DFT results

## monoclinic zirconium dioxide, migration of the tin interstitial, +4 charge state
r2SCAN meta-GGA results
ΔE_m ([1 0 1] direction): 2.27 eV
upper limit of the migration energy for three-dimensional diffusion: 2.44 eV

## SiC in F-43m, Cl migration by the interstitial mechanism, 3C, charge +1
HSE06 hybrid DFT results
ΔE_m for 3D migration: 1.76 eV

## BeO in P63mc, S migration by the vacancy mechanism, wurtzite, on O's site, paired with a vacancy of O, charge +2
r2SCAN meta-GGA results
E_m in the (0 0 1) plane: 2.56 eV
maximum saddle-point energy of jumps in which the solute moves: 1.01 eV
upper limit of the migration energy for three-dimensional diffusion: 2.82 eV

## BiAuO3 in Pbcm, No. 57, bismuth vacancy migration, ion charge: 3, path: the easiest
HSE06 on a learned potential's paths results
migration energy barrier: 2.24 eV

## SnO in P4/nmm, Ru migration by the interstitial mechanism, tetragonal, charge +1, unpaired electrons: 1
r2SCAN meta-GGA results
remark: The search reached its limit of time before it had tried every likely hop, so a lower path is likelier than usual
E_m in the (0 0 1) plane: 0.92 eV

## rutile titanium dioxide, diffusion of the C(O)-V(O) complex, neutral
r2SCAN meta-GGA results
remark: The test that the top is a first-order saddle didn't settle
ΔE_m for 3D migration: 1.47 eV
maximum saddle-point energy of jumps in which the solute moves: 1.17 eV

## cubic calcium fluoride, calcium vacancy migration, ion charge: 2, path: the easiest
r2SCAN on a learned potential's paths results
migration energy barrier: 2.11 eV

## α-quartz germania, diffusion of the S(O)-V(O) complex, neutral
r2SCAN meta-GGA results
remark: The program warned of excitonic_instability at the lowest form or on the highest hop, so an electronic state may not be the lowest; At the highest saddle the closed shell isn't the lowest electronic state; this method missed its lab check
barrier height for migration in the [0 0 1] direction: 3.33 eV

## NiSi2 in Fm-3m, Zn migration by the vacancy mechanism, fluorite-type, on Ni's site, paired with a vacancy of Ni
r2SCAN meta-GGA results
remark: In r2SCAN the search met a form with two or more host atoms on other elements' sites, 3.2 eV under the path's top
ΔE_m for 3D migration: 3.55 eV
maximum saddle-point energy of jumps in which the solute moves: 3.23 eV

## indium phosphide (InP), migration of the palladium interstitial, neutral
HSE06 hybrid DFT results
ΔE_m for three-dimensional migration: 0.58 eV

## InGaZnO4 in P2/m, H migration by the interstitial mechanism, ordered crystalline, charge +1
HSE06 hybrid DFT results
ΔE_m ([0 1 0] direction): 0.39 eV

## polar orthorhombic hafnia, diffusion of the Sc(Hf)-V(Hf) complex, -5 charge state
r2SCAN meta-GGA results
remark: The guest and the vacancy have formal charges of one sign, so they may repel, and be kept together only by the definition; The r2SCAN search in 96 sites also met a path whose top is at only about 2.2 eV; this method missed its lab check
barrier height for migration in the [0 0 1] direction: 2.68 eV

## corundum aluminum oxide, migration of the sulfur interstitial, +2 charge state
RPA+ on HSE06's orbitals results
remark: this method missed its lab check
ΔE_m for three-dimensional migration: 2.32 eV

## γ-calcium orthogermanate, calcium vacancy migration, ion charge: 2, path: the easiest
r2SCAN on a learned potential's paths results
migration energy barrier: 1.04 eV

## ZrSiO4 in I41/amd, Ti migration by the interstitial mechanism, zircon-type, charge +2, unpaired electrons: 2
HSE06 hybrid DFT results
ΔE_m ([0 0 1] direction): 0.32 eV

## zinc blende boron nitride, migration of the germanium interstitial, +2 charge state
RPA+ on r2SCAN's orbitals results
remark: this method missed its lab check
ΔE_m for three-dimensional migration: 4.92 eV

## germanium (Ge), migration of the tin interstitial, +2 charge state
RPA+ on HSE06's orbitals results
remark: The program warned of gap_may_close
ΔE_m for three-dimensional migration: 1.19 eV

## bixbyite indium(III) oxide, migration of the copper interstitial, +1 charge state
r2SCAN meta-GGA results
ΔE_m for 3D migration: 0.41 eV

## fluorite-type strontium fluoride, strontium vacancy migration, -2 charge state
RPA+ on r2SCAN's orbitals results
remark: not checked against measurements
migration barrier for a nearest-neighbor hop of 4.09 Å: 2.30 eV

## magnesium oxide (MgO), migration of the zinc interstitial, +2 charge state
CCSD(T) embedded in RPA+ results
remark: this method missed its lab check
ΔE_m for three-dimensional migration: 0.94 eV

## bulk 2H-molybdenum disulphide, diffusion of the N(S)-V(S) complex, +1 charge state
CCSD(T) embedded in RPA+ results
remark: In r2SCAN, at the highest saddle, a mostly empty level lies below the host's valence edge, so the defect may not quite hold this charge there; The program warned of gap_may_close; The region's orbitals weren't clearly set apart from the rest in both structures, so the two regions may not be alike; The program warned of embedding_orbital_count_uncertain and gap_may_close; this method missed its lab check
E_m in the (0 0 1) plane: 3.25 eV

## gallium nitride (GaN), migration of the nickel interstitial, neutral
r2SCAN meta-GGA results
E_m in the (0 0 1) plane: 0.91 eV
upper limit of the migration energy for three-dimensional diffusion: 1.88 eV

## zinc blende boron arsenide, diffusion of the Ca(B)-V(B) complex, -4 charge state
r2SCAN meta-GGA results
remark: The guest and the vacancy have formal charges of one sign, so they may repel, and be kept together only by the definition; The r2SCAN search in 216 sites also met a path whose top is at only about 3.2 eV
ΔE_m for 3D migration: 3.70 eV

## TmNiAl4 in Cmcm, No. 63, migration of the aluminum interstitial, path: the easiest
r2SCAN on a learned potential's paths results
migration energy barrier: 0.17 eV

## gallium phosphide (GaP), migration of the antimony interstitial, +1 charge state
RPA+ on r2SCAN's orbitals results
ΔE_m for three-dimensional migration: 1.17 eV

## platinum (Pt), diffusion of the Sn(Pt)-V(Pt) complex
r2SCAN meta-GGA results
ΔE_m for 3D migration: 1.26 eV
maximum saddle-point energy of jumps in which the solute moves: 0.73 eV
diffusion activation energy Q: 1.67 eV
vacancy formation energy: 0.58 eV
solute-vacancy binding energy (positive = attractive): 0.17 eV

## alpha-boron, boron vacancy migration, path: the easiest
r2SCAN on a learned potential's paths results
migration energy barrier: 1.56 eV

## zinc blende ZnS, migration of the beryllium interstitial, +2 charge state
r2SCAN meta-GGA results
ΔE_m for 3D migration: 1.29 eV

## zinc oxide (ZnO), migration of the chromium interstitial, +3 charge state, unpaired electrons: 3
RPA+ on HSE06's orbitals results
remark: this method missed its lab check
E_m in the (0 0 1) plane: 1.45 eV

## iridium (Ir), diffusion of the Mn(Ir)-V(Ir) complex
r2SCAN meta-GGA results
ΔE_m for 3D migration: 2.53 eV
maximum saddle-point energy of jumps in which the solute moves: 1.14 eV
diffusion activation energy Q: 4.20 eV
vacancy formation energy: 1.58 eV
solute-vacancy binding energy (positive = attractive): -0.09 eV

## garnet YAG, migration of the phosphorus interstitial, -1 charge state
r2SCAN meta-GGA results
remark: In r2SCAN a form with the displaced host atom further from the guest, or the host further rearranged, lies up to 0.3 eV below the lowest compact form
ΔE_m for 3D migration: 0.79 eV

## gallium arsenide (GaAs), diffusion of the Al(Ga)-V(Ga) complex, -3 charge state
RPA+ on HSE06's orbitals results
remark: this method missed its lab check
ΔE_m for three-dimensional migration: 2.04 eV